## amorphous In-Ga-Zn oxide (In:Ga:Zn = 4:2:3), O atom (neighbours Ga at 1.89 Å (which has 5 O), Zn at 2.08 Å (5 O), In at 2.10 Å (6 O), In at 2.26 Å (6 O)), defect-free, quenched sample 4, 1 eV broadening, energy scale calibrated to ZnO's measured peak
LAK with a full core hole on r²SCAN geometries results
remark: such values missed their lab check; a learned potential made the glass
O K-edge absorption onset at a cross section of 0.25 Mb: 531.97 eV
O K-edge XAS centroid (528–548 eV): 538.98 eV
position of the 1st of 5 absorption peaks at the O K edge: 534.0 eV
energy of the 2nd of 5 peaks in the O K-edge XANES: 537.6 eV
position of the 3rd of 5 oxygen K-edge X-ray absorption peaks: 539.6 eV
E_peak (O K-edge XAS, peak 4 of 5): 541.7 eV

## underdense amorphous InGaZnO₄ of density 5.24 g/cm³, O atom (neighbours Zn at 1.94 Å (which has 4 O), Ga at 1.95 Å (5 O), Zn at 2.04 Å (4 O), In at 2.17 Å (5 O)), no defects, quench #2, broadening = 1 eV, energy calibrated to expt. ZnO peak
LAK with a full core hole on r²SCAN geometries results
remark: such values missed their lab check; a learned potential made the glass
O K-edge absorption onset at a cross section of 0.25 Mb: 532.23 eV
O K-edge XAS centroid (528–548 eV): 538.66 eV
position of the 1st of 2 absorption peaks at the O K edge: 534.7 eV
energy of the 2nd of 2 peaks in the O K-edge XANES: 538.1 eV

## amorphous phase of In-Ga-Zn-O with 4:1:1 cation stoichiometry, O atom (neighbours In at 2.06 Å (which has 4 O), Ga at 2.14 Å (5 O), In at 2.19 Å (5 O), Zn at 2.28 Å (5 O); 2.59 Å from the defect) at an O vacancy (charge +2; the missing O was bonded to 3 In and 1 Ga; nearest metals In at 2.2 Å, In at 2.4 Å, Ga at 2.6 Å, In at 2.8 Å and In at 3.8 Å), spectral broadening 1 eV, measured ZnO peak used as the energy calibration standard
r²SCAN with a full core hole results
remark: such values missed their lab check; a learned potential made the glass
O K-edge absorption onset at a cross section of 0.25 Mb: 530.23 eV
O K-edge XAS centroid (528–548 eV): 538.10 eV
position of the 1st of 5 absorption peaks at the O K edge: 530.7 eV
energy of the 2nd of 5 peaks in the O K-edge XANES: 534.3 eV
position of the 3rd of 5 oxygen K-edge X-ray absorption peaks: 536.5 eV
E_peak (O K-edge XAS, peak 4 of 5): 539.6 eV

## amorphous phase of In-Ga-Zn-O with 1:1:2 cation stoichiometry, O atom (neighbours Ga at 1.82 Å (which has 4 O), Zn at 1.89 Å (4 O), Zn at 2.03 Å (4 O)), no defects, quench #3, broadening = 1 eV, energy calibrated to expt. ZnO peak
r²SCAN with a full core hole results
remark: such values missed their lab check; a learned potential made the glass
O K-edge absorption onset at a cross section of 0.25 Mb: 532.35 eV
O K-edge XAS centroid (528–548 eV): 538.42 eV
O K-edge NEXAFS peak energy (sole peak): 536.3 eV

## amorphous In-Ga-Zn oxide (In:Ga:Zn = 3:1:1), mean spectrum of 8 random O atoms, defect-free, quenched sample 1, 1 eV broadening, energy scale calibrated to ZnO's measured peak
r²SCAN with half a core hole results
remark: such values missed their lab check; a learned potential made the glass
O K-edge absorption onset at a cross section of 0.25 Mb: 531.63 eV
O K-edge XAS centroid (528–548 eV): 538.58 eV
position of the 1st of 3 absorption peaks at the O K edge: 534.1 eV
energy of the 2nd of 3 peaks in the O K-edge XANES: 537.9 eV
position of the 3rd of 3 oxygen K-edge X-ray absorption peaks: 545.8 eV

## amorphous In-Ga oxide (In:Ga = 3:1), O atom (neighbours In at 2.12 Å (which has 5 O), In at 2.13 Å (5 O), In at 2.21 Å (5 O), In at 2.44 Å (6 O); 1.59 Å from the defect) at an O vacancy (charge +2; the missing O was bonded to 3 In; nearest metals In at 2.3 Å, In at 2.4 Å, In at 2.5 Å, In at 2.8 Å and Ga at 3.7 Å), 1 eV broadening, energy scale calibrated to ZnO's measured peak
r²SCAN with a full core hole results
remark: such values missed their lab check; a learned potential made the glass
O K-edge absorption onset at a cross section of 0.25 Mb: 531.59 eV
O K-edge XAS centroid (528–548 eV): 538.33 eV
position of the 1st of 5 absorption peaks at the O K edge: 533.3 eV
energy of the 2nd of 5 peaks in the O K-edge XANES: 539.5 eV
position of the 3rd of 5 oxygen K-edge X-ray absorption peaks: 542.3 eV
E_peak (O K-edge XAS, peak 4 of 5): 544.4 eV

## amorphous phase of In-Ga-Zn-O with 2:1:2 cation stoichiometry, O atom (neighbours Zn at 1.89 Å (which has 4 O), Zn at 1.94 Å (4 O), In at 2.08 Å (5 O)), no defects, quench #1, broadening = 1 eV, energy calibrated to expt. ZnO peak
r²SCAN with half a core hole results
remark: such values missed their lab check; a learned potential made the glass
O K-edge absorption onset at a cross section of 0.25 Mb: 531.17 eV
O K-edge XAS centroid (528–548 eV): 538.44 eV
position of the 1st of 2 absorption peaks at the O K edge: 534.6 eV
energy of the 2nd of 2 peaks in the O K-edge XANES: 537.2 eV

## amorphous phase of In-Ga-Zn-O with 1:3:6 cation stoichiometry, O atom (neighbours Ga at 1.79 Å (which has 4 O), Ga at 1.82 Å (4 O), Zn at 2.34 Å (5 O)), no defects, quench #2, broadening = 1 eV, energy calibrated to expt. ZnO peak
LAK with a full core hole on r²SCAN geometries results
remark: such values missed their lab check; a learned potential made the glass
O K-edge absorption onset at a cross section of 0.25 Mb: 531.89 eV
O K-edge XAS centroid (528–548 eV): 538.64 eV
position of the 1st of 4 absorption peaks at the O K edge: 533.5 eV
energy of the 2nd of 4 peaks in the O K-edge XANES: 536.6 eV
position of the 3rd of 4 oxygen K-edge X-ray absorption peaks: 540.1 eV
E_peak (O K-edge XAS, peak 4 of 4): 545.2 eV

## amorphous In-Ga-Zn oxide (In:Ga:Zn = 10:1:1), O atom (neighbours Ga at 1.87 Å (which has 4 O), In at 2.09 Å (5 O), In at 2.10 Å (4 O); 2.35 Å from the defect) at an O vacancy (charge 0; the missing O was bonded to 3 In; nearest metals In at 1.7 Å, In at 2.1 Å, In at 2.1 Å, In at 3.1 Å and In at 3.6 Å), 1 eV broadening, energy scale calibrated to ZnO's measured peak
r²SCAN with a full core hole results
remark: such values missed their lab check; a learned potential made the glass
O K-edge absorption onset at a cross section of 0.25 Mb: 531.25 eV
O K-edge XAS centroid (528–548 eV): 538.57 eV
position of the 1st of 3 absorption peaks at the O K edge: 534.2 eV
energy of the 2nd of 3 peaks in the O K-edge XANES: 535.5 eV
position of the 3rd of 3 oxygen K-edge X-ray absorption peaks: 539.0 eV

## amorphous phase of In-Ga-Zn-O with 2:1:1 cation stoichiometry, O atom (neighbours Zn at 1.97 Å (which has 5 O), In at 2.10 Å (5 O), In at 2.21 Å (5 O), In at 2.48 Å (5 O)), no defects, quench #4, broadening = 1 eV, energy calibrated to expt. ZnO peak
r²SCAN with half a core hole results
remark: such values missed their lab check; a learned potential made the glass
O K-edge absorption onset at a cross section of 0.25 Mb: 530.99 eV
O K-edge XAS centroid (528–548 eV): 538.64 eV
position of the 1st of 4 absorption peaks at the O K edge: 532.7 eV
energy of the 2nd of 4 peaks in the O K-edge XANES: 535.6 eV
position of the 3rd of 4 oxygen K-edge X-ray absorption peaks: 539.9 eV
E_peak (O K-edge XAS, peak 4 of 4): 543.5 eV

## In₂O₃ with an amorphous structure, O atom (of a hydroxyl; neighbours In at 2.23 Å (which has 6 O), In at 2.32 Å (6 O), In at 2.33 Å (6 O); H at 0.970 Å; 0.97 Å from the defect) at interstitial H (charge +1; as a hydroxyl; nearest metals In at 2.5 Å, In at 2.6 Å, In at 2.7 Å, In at 2.8 Å and In at 3.0 Å), spectral broadening 1 eV, measured ZnO peak used as the energy calibration standard
LAK with a full core hole on r²SCAN geometries results
remark: such values missed their lab check; a learned potential made the glass
O K-edge absorption onset at a cross section of 0.25 Mb: 533.37 eV
O K-edge XAS centroid (528–548 eV): 538.92 eV
position of the 1st of 3 absorption peaks at the O K edge: 535.4 eV
energy of the 2nd of 3 peaks in the O K-edge XANES: 540.5 eV
position of the 3rd of 3 oxygen K-edge X-ray absorption peaks: 545.1 eV

## Ga₂O₃ with an amorphous structure, O atom (of a hydroxyl; neighbours Ga at 1.87 Å (which has 4 O), Ga at 1.95 Å (5 O); H at 1.002 Å; 1.0 Å from the defect) at interstitial H (charge +1; as a hydroxyl; nearest metals Ga at 2.4 Å, Ga at 2.4 Å, Ga at 2.7 Å, Ga at 2.7 Å and Ga at 2.7 Å), spectral broadening 1 eV, measured ZnO peak used as the energy calibration standard
r²SCAN with a full core hole results
remark: such values missed their lab check; a learned potential made the glass
O K-edge absorption onset at a cross section of 0.25 Mb: 534.01 eV
O K-edge XAS centroid (528–548 eV): 539.83 eV
position of the 1st of 2 absorption peaks at the O K edge: 537.7 eV
energy of the 2nd of 2 peaks in the O K-edge XANES: 540.0 eV